Q: What does vdW-DF2 give for a (110) slab of Mn2SiW in Fm-3m, cubic (t_film = 10.1 Å)?
A: The density of states within about 0.2 eV of the Fermi level is 0.766 states/eV per atom, the spin polarisation near the Fermi level is -33.17 % and the largest spin moment on one atom is 0.820 μB.

Task: estimate the PET-OMat-S (machine-learned potential) result for C2PSnTi4 in P-6m2, hexagonal.
Answer: shear modulus (Hill average) 110.4 GPa, Young's modulus (Hill average) 266.4 GPa, elastic constant C11 269.8 GPa, elastic constant C12 81.03 GPa, elastic constant C13 88.44 GPa and elastic constant C33 313.4 GPa

Q: What does MACE-MPA-0 (machine-learned potential) give for V_La^0 in AlLa2Rh3 in R-3m, rhombohedral (24-atom supercell, referenced to the pure elements) (remark: doubtful)?
A: The defect formation energy is 1.65 eV.

Q: What does LDA give for GeSnTe2 in R3m, rhombohedral?
A: The volume is 29.6 Å³ per atom.